First-principles data

Calculations on SnNi5 (space group Cmmm) ((001) plane strained biaxially by +3%) with r2SCAN yield a lattice constant a of 3.787 angstrom, a cell parameter along the b axis of 10.93 angstrom, a c-axis length of 3.497 angstrom, a D_calc of 9.457 g cm⁻³, an average nearest-neighbor distance of 2.468 angstrom and a smallest first-neighbour distance of nickel of 2.416 angstrom.